First-principles data

amorphous phase of In-Ga-Zn-O with 10:1:1 cation stoichiometry, O atom (neighbours In at 2.13 Å (which has 6 O), In at 2.16 Å (6 O), In at 2.28 Å (6 O), In at 2.30 Å (6 O)), sample 6, generated by quenching, no defect introduced | r²SCAN (remark: not checked against measurements; a learned potential made the glass) | O 1s XPS binding energy shift (initial-state approximation) referenced to the mean of all O sites in the defect-free film -0.21 eV
amorphous In-Ga-Zn oxide (In:Ga:Zn = 2:3:1), O atom (bonded to 1 In and 2 Ga; 3.68 Å from the defect) at interstitial H (charge +1; as a hydroxyl; nearest metals Ga at 2.4 Å, Ga at 2.5 Å, Ga at 3.2 Å, Ga at 3.2 Å and In at 3.5 Å) | r²SCAN (remark: not checked against measurements; a learned potential made the glass; includes a lasting rearrangement of the glass; without the cell's charged background, about 0.2 eV higher per unit of positive charge; with the core hole its sign may differ) | O 1s XPS binding energy shift (initial-state approximation) referenced to the mean of all O sites in the defect-free film -0.09 eV | O 1s binding energy shift in the initial-state approximation, relative to the same atom without the defect 0.17 eV
a-In-Zn-O (cation ratio In:Zn = 5:1), O atom (bonded to 4 In; 2.75 Å from the defect) at interstitial H (charge -1; as a hydroxyl; nearest metals Zn at 2.2 Å, In at 2.3 Å, In at 2.6 Å, In at 2.8 Å and In at 3.4 Å) | r²SCAN (remark: not checked against measurements; a learned potential made the glass; it may ionize in a larger cell; metals trap two of the electrons, and in HSE06 such forms are almost never as stable as charge +1; without the cell's charged background, about 0.2 eV higher per unit of positive charge; with the core hole its sign may differ) | O 1s XPS binding energy shift (initial-state approximation) referenced to the mean of all O sites in the defect-free film 0.14 eV | O 1s binding energy shift in the initial-state approximation, relative to the same atom without the defect 0.08 eV
a-In-Zn-O (cation ratio In:Zn = 2:1), O atom (bonded to 3 In and 1 Zn; to 4 In and 1 Zn without the defect; 2.49 Å from the defect) at an O vacancy (charge +2; the missing O was bonded to 3 In and 1 Zn; nearest metals In at 2.0 Å, Zn at 2.4 Å, In at 2.5 Å, In at 2.6 Å and Zn at 3.2 Å) | r²SCAN (remark: not checked against measurements; a learned potential made the glass; without the cell's charged background, about 0.2 eV higher per unit of positive charge; with the core hole its sign may differ) | O 1s XPS binding energy shift (initial-state approximation) referenced to the mean of all O sites in the defect-free film 0.02 eV | O 1s binding energy shift in the initial-state approximation, relative to the same atom without the defect -0.05 eV
a-Ga-Zn-O (cation ratio Ga:Zn = 1:1), O atom (bonded to 3 Ga; 2.90 Å from the defect) at an O vacancy (charge +2; the missing O was bonded to 1 Ga and 2 Zn; nearest metals Zn at 2.5 Å, Zn at 2.5 Å, Ga at 2.8 Å, Ga at 3.1 Å and Ga at 3.4 Å) | r²SCAN (remark: not checked against measurements; a learned potential made the glass; includes a lasting rearrangement of the glass; without the cell's charged background, about 0.2 eV higher per unit of positive charge; with the core hole its sign may differ) | O 1s XPS binding energy shift (initial-state approximation) referenced to the mean of all O sites in the defect-free film 0.60 eV | O 1s binding energy shift in the initial-state approximation, relative to the same atom without the defect -0.18 eV
amorphous-phase Ga<sub>2</sub>O<sub>3</sub>, O atom (bonded to 3 Ga; 3.73 Å from the defect) at interstitial H (charge +1; as a hydroxyl; nearest metals Ga at 2.3 Å, Ga at 2.4 Å, Ga at 2.4 Å, Ga at 2.5 Å and Ga at 2.9 Å) | r²SCAN (remark: not checked against measurements; a learned potential made the glass; without the cell's charged background, about 0.2 eV higher per unit of positive charge; with the core hole its sign may differ) | O 1s XPS binding energy shift (initial-state approximation) referenced to the mean of all O sites in the defect-free film -0.40 eV | O 1s binding energy shift in the initial-state approximation, relative to the same atom without the defect 0.17 eV
amorphous Ga-Zn oxide (Ga:Zn = 1:2), O atom (bonded to 1 Ga and 3 Zn; 3.16 Å from the defect) at an O vacancy with one H 2.6 Å away (charge -1; as H on metal; the missing O was bonded to 4 Zn; the metals nearest to the vacant site are Zn at 1.5 Å, Zn at 1.6 Å, Zn at 1.8 Å, Zn at 2.1 Å and Zn at 3.5 Å) | r²SCAN (remark: not checked against measurements; a learned potential made the glass; metals trap two of the electrons, and in HSE06 such forms are almost never as stable as charge +1; without the cell's charged background, about 0.2 eV higher per unit of positive charge; with the core hole its sign may differ) | O 1s XPS binding energy shift (initial-state approximation) referenced to the mean of all O sites in the defect-free film 0.38 eV | O 1s binding energy shift in the initial-state approximation, relative to the same atom without the defect -0.06 eV
a-In-Zn-O (cation ratio In:Zn = 1:1), O atom (bonded to 1 In and 3 Zn; 3.14 Å from the defect) at an O vacancy with one H 2.3 Å away (charge -1; as H on metal; the missing O was bonded to 1 In and 3 Zn; the metals nearest to the vacant site are In at 1.9 Å, Zn at 2.0 Å, Zn at 2.2 Å, Zn at 2.2 Å and In at 3.0 Å) | r²SCAN (remark: not checked against measurements; a learned potential made the glass; it may ionize in a larger cell; metals trap two of the electrons, and in HSE06 such forms are almost never as stable as charge +1; without the cell's charged background, about 0.2 eV higher per unit of positive charge; with the core hole its sign may differ) | O 1s XPS binding energy shift (initial-state approximation) referenced to the mean of all O sites in the defect-free film -0.06 eV | O 1s binding energy shift in the initial-state approximation, relative to the same atom without the defect 0.12 eV
amorphous phase of In-Ga-Zn-O with 1:4:1 cation stoichiometry, O atom (bonded to 2 Ga and 1 Zn; 3.07 Å from the defect) at an O vacancy (charge +2; the missing O was bonded to 1 In, 2 Ga and 1 Zn; nearest metals In at 2.4 Å, Ga at 2.5 Å, Zn at 2.7 Å, Ga at 2.8 Å and Zn at 3.2 Å) | r²SCAN (remark: not checked against measurements; a learned potential made the glass; includes a lasting rearrangement of the glass; without the cell's charged background, about 0.2 eV higher per unit of positive charge; with the core hole its sign may differ) | O 1s XPS binding energy shift (initial-state approximation) referenced to the mean of all O sites in the defect-free film 0.08 eV | O 1s binding energy shift in the initial-state approximation, relative to the same atom without the defect -0.01 eV
a-Ga-Zn-O (cation ratio Ga:Zn = 2:1), O atom (bonded to 2 Ga and 1 Zn; 2.87 Å from the defect) at an O vacancy with one H 3.4 Å away (charge +1; as H on metal; the missing O was bonded to 2 Ga and 1 Zn; the metals nearest to the vacant site are Ga at 1.7 Å, Ga at 2.0 Å, Zn at 2.1 Å, Ga at 3.3 Å and Zn at 3.4 Å) | r²SCAN (remark: not checked against measurements; a learned potential made the glass; without the cell's charged background, about 0.2 eV higher per unit of positive charge; with the core hole its sign may differ) | O 1s XPS binding energy shift (initial-state approximation) referenced to the mean of all O sites in the defect-free film -0.20 eV | O 1s binding energy shift in the initial-state approximation, relative to the same atom without the defect -0.30 eV
amorphous phase of In-Ga-Zn-O with 4:2:3 cation stoichiometry, O atom (bonded to 1 In, 1 Ga and 1 Zn; to 2 In and 1 Ga without the defect; 3.21 Å from the defect) at interstitial H (charge -1; as a hydroxyl; nearest metals Zn at 2.4 Å, In at 2.7 Å, In at 2.8 Å, In at 2.8 Å and Ga at 3.4 Å) | r²SCAN (remark: not checked against measurements; a learned potential made the glass; it may ionize in a larger cell; metals trap two of the electrons, and in HSE06 such forms are almost never as stable as charge +1; includes a lasting rearrangement of the glass; without the cell's charged background, about 0.2 eV higher per unit of positive charge; with the core hole its sign may differ) | O 1s XPS binding energy shift (initial-state approximation) referenced to the mean of all O sites in the defect-free film 0.04 eV | O 1s binding energy shift in the initial-state approximation, relative to the same atom without the defect 0.24 eV
amorphous In-Ga oxide (In:Ga = 1:1), O atom (bonded to 1 In and 2 Ga; 3.56 Å from the defect) at interstitial H (charge +1; as a hydroxyl; nearest metals Ga at 2.4 Å, Ga at 2.4 Å, In at 2.8 Å, In at 2.9 Å and Ga at 3.0 Å) | r²SCAN (remark: not checked against measurements; a learned potential made the glass; includes a lasting rearrangement of the glass; without the cell's charged background, about 0.2 eV higher per unit of positive charge; with the core hole its sign may differ) | O 1s XPS binding energy shift (initial-state approximation) referenced to the mean of all O sites in the defect-free film -0.04 eV | O 1s binding energy shift in the initial-state approximation, relative to the same atom without the defect 0.12 eV